Calculated properties

YCuO3 in R-3c, no. 167 by hybrid DFT (HSE06) => HSE06 mean altermagnetic band splitting 0.026 eV
MnMoTeO6 in P21212, no. 18 by hybrid DFT (HSE06) => HSE06 mean altermagnetic band splitting 0.029 eV
lithium manganese(III) oxide in C2/c, no. 15 by hybrid DFT (HSE06) => HSE06 mean altermagnetic band splitting 0.162 eV
sodium manganese dioxide in P21/c, no. 14 by a test of r²SCAN+U's magnetic order (no splitting calculated) => HSE06 mean altermagnetic band splitting 0.000 eV
cobalt(III) oxide in R-3c, no. 167 by a test of r²SCAN+U's magnetic order (no splitting calculated) => HSE06 mean altermagnetic band splitting 0.000 eV
V2SiO5 in Fddd, no. 70 by hybrid DFT (HSE06) => HSE06 mean altermagnetic band splitting 0.053 eV
AgFeF5 in C2/c, no. 15 by hybrid DFT (HSE06) => HSE06 mean altermagnetic band splitting 0.021 eV
BiNiO2F in Imma, no. 74 by hybrid DFT (HSE06) => HSE06 mean altermagnetic band splitting 0.053 eV
Ni3O4 in Cmmm, no. 65 by a test of r²SCAN+U's magnetic order (no splitting calculated) (remark: not an altermagnet) => HSE06 mean altermagnetic band splitting 0.000 eV
Fe2ZrO4 in I-4, no. 82 by a test of r²SCAN's magnetic order (no splitting calculated) (remark: not an altermagnet) => HSE06 mean altermagnetic band splitting 0.000 eV
Li3Cr4O8 in P1, no. 1 by a test of r²SCAN+U's magnetic order (no splitting calculated) (remark: not an altermagnet) => HSE06 mean altermagnetic band splitting 0.000 eV
CuBeO2 in P-4m2, no. 115 by a study of an altermagnet's splitting in HSE06 (with r²SCAN+U's k-mesh correction) (remark: from a coarse k-mesh) => HSE06 mean altermagnetic band splitting 0.387 eV
gadolinium pyrosilicate in P21/c, no. 14 by a test of r²SCAN's magnetic order (no splitting calculated) (remark: not an altermagnet, but too close in energy to one to be ranked) => HSE06 mean altermagnetic band splitting 0.000 eV
Li4CrNbW2O12 in P1, no. 1 by a test of r²SCAN+U's magnetic order (no splitting calculated) => HSE06 mean altermagnetic band splitting 0.000 eV
La5Mo2O12 in C2, no. 5 by a test of r²SCAN+U's magnetic order (no splitting calculated) (remark: not an altermagnet) => HSE06 mean altermagnetic band splitting 0.000 eV
NaCa2YFe2Nb2O12 in Cc by hybrid DFT (HSE06) => HSE06 mean altermagnetic band splitting 0.053 eV